DFT results

Q: What does mBEEF give for NiCoLa₂O₆ (R3̄) (strained +2.4% in shear between [112̄0] and [11̄00])?
A: The largest atomic spin magnetic moment is 1.493 μ_B.

Task: estimate the DFT (PBEsol) result for NaK₃Rb₂O₂Te (Pmm2).
Answer: Debye temperature from elastic wave velocities 185.5 K